Calculations on RuFeO₄ (P2₁/c, no. 14) with HSE06 hybrid DFT yield a magnetization M of 0.00 Bohr magnetons per atom.

Calculations on SnPd₂Th₂ (C2/c, no. 15) with r2SCAN meta-GGA yield a magnetization M of 0.00 Bohr magnetons per atom.

Calculations on SnCuY (P6₃mc, no. 186) with GGA-PBE yield a magnetization M of 0.00 Bohr magnetons per atom.

With r2SCAN meta-GGA, we obtain for Cd₃LaCsTe₅ (R3m, no. 160) a magnetization M of 0.00 Bohr magnetons per atom.

With r2SCAN+rVV10, we obtain for PbC₆ClF (P1, no. 1) a magnetization M of 0.00 Bohr magnetons per atom.

With r2SCAN meta-GGA, we obtain for Na3AlH6 (P21/c) a magnetization M of 0.00 Bohr magnetons per atom.

Calculations on CoTaP (P6̄2m, no. 189) with r2SCAN meta-GGA yield a magnetization M of 0.00 Bohr magnetons per atom.

Calculations on TiMnI₂Cl₂ (P3̄m1, no. 164) with r2SCAN+U+rVV10 yield a magnetization M of 0.00 Bohr magnetons per atom.

With r2SCAN+rVV10, we obtain for LuSCl (P4₂/mmc, no. 131) a magnetization M of 0.00 Bohr magnetons per atom.

With r2SCAN+U, we obtain for Al₂CoNa₃O₆ (P3̄m1, no. 164) a magnetization M of 0.00 Bohr magnetons per atom.

Calculations on LuLi₃F₆ (R3, no. 146) with r2SCAN meta-GGA yield a magnetization M of 0.00 Bohr magnetons per atom.

Calculations on CrS (R3̄, no. 148) with r2SCAN+rVV10 yield a magnetization M of 0.00 Bohr magnetons per atom.

Calculations on BeK₂C₄ (I4̄2d, no. 122) with r2SCAN meta-GGA yield a magnetization M of 0.00 Bohr magnetons per atom.

With r2SCAN+rVV10, we obtain for K2LiGaAs2 (Pmmn) a magnetization M of 0.00 Bohr magnetons per atom.

With GGA-PBE, we obtain for ordered Cs₂.₅K₀.₅S (I4/mcm, no. 140) a magnetization M of 0.00 Bohr magnetons per atom.

With GGA-PBE, we obtain for TcCsO₄ (I4₁/a, no. 88) a magnetization M of 0.00 Bohr magnetons per atom.

Calculations on PaBa₂TlO₆ (P2₁/c, no. 14) with r2SCAN meta-GGA yield a magnetization M of 0.00 Bohr magnetons per atom.

With r2SCAN meta-GGA, we obtain for LiBrO₃ (Pnma, no. 62) a magnetization M of 0.00 Bohr magnetons per atom.

With r2SCAN meta-GGA, we obtain for IrW₂B₆ (R3̄m, no. 166) a magnetization M of 0.00 Bohr magnetons per atom.

With r2SCAN+U, we obtain for LaFe3(BO3)4 (R32) a magnetization M of 0.00 Bohr magnetons per atom.

With r2SCAN meta-GGA, we obtain for CaMoO4 (I41/amd) a magnetization M of 0.00 Bohr magnetons per atom.

Calculations on W2Ni3Os3 (Pm) with GGA-PBE yield a magnetization M of 0.00 Bohr magnetons per atom.

Calculations on Li₃PO₂F₄ (Ama2, no. 40) with HSE06 hybrid DFT yield a magnetization M of 0.00 Bohr magnetons per atom.

With GGA-PBE, we obtain for K2LiBaCl5 (I4/mcm) a magnetization M of 0.00 Bohr magnetons per atom.

With GGA-PBE, we obtain for alpha-B a magnetization M of 0.00 Bohr magnetons per atom.

With r2SCAN+U, we obtain for VHg₂F₆ (Imma, no. 74) a magnetization M of 0.00 Bohr magnetons per atom.

With GGA-PBE, we obtain for epsilon-GaSe a magnetization M of 0.00 Bohr magnetons per atom.

With r2SCAN meta-GGA, we obtain for V₃Li₅O₈ (R3̄m, no. 166) a magnetization M of 0.00 Bohr magnetons per atom.

With r2SCAN meta-GGA, we obtain for RhScY₂Se₆ (P2₁/c, no. 14) a magnetization M of 0.00 Bohr magnetons per atom.

With r2SCAN+U, we obtain for CoNiCs₂O₄ (Cmc2₁, no. 36) a magnetization M of 0.00 Bohr magnetons per atom.

Calculations on In₄IrLi (Cmme, no. 67) with r2SCAN meta-GGA yield a magnetization M of 0.00 Bohr magnetons per atom.

Calculations on VTl₂NaCl₆ (C2/m, no. 12) with r2SCAN+U yield a magnetization M of 0.00 Bohr magnetons per atom.